HISS run on oxygen-vacancy–fluorine complex near the interface of a-SiO2-capped β-Ga2O3(-201), interface 1, 1.0 Å deep in β-Ga2O3 (remark: one site in one model; the same calculation in HSE06 missed its lab check) finished: ε(+1/0) above the β-Ga2O3 valence band maximum = 4.87 eV, ε(0/-1) above the β-Ga2O3 valence band maximum = 5.25 eV
r²SCAN run on O monovacancy close to the am-Al2O3/beta-Ga2O3(-201) heterointerface, 0.7 angstroms inside the Al2O3 (amorphous) from interface 2 (remark: one site in one model; a lower structure may be missing; the same calculation in HSE06 missed its lab check) finished: ε(+2/0) above the β-Ga2O3 valence band maximum = 2.87 eV